DFT results

* IrRh2Pt (R-3m), (10-10) surface, 7.8 Å film: PET-OMat-S (machine-learned potential) E_surf 2.34 J/m^2
* C49-TiSi2, (110) facet, 17.0 Å film: hybrid DFT (HSE06) (remark: doubtful: it includes the strain energy of another functional's geometry) E_surf 2.03 J/m^2
* TaGeSb (P4/nmm, No. 129), (100) facet, 5.6 Å film: DFT-LDA (remark: doubtful: it includes the strain energy of another functional's geometry) E_surf 1.87 J/m^2
* YAlC (Cmcm, No. 63), (110) facet, 9.7 Å film: hybrid DFT (HSE06) (remark: doubtful: it includes the strain energy of another functional's geometry) E_surf 2.23 J/m^2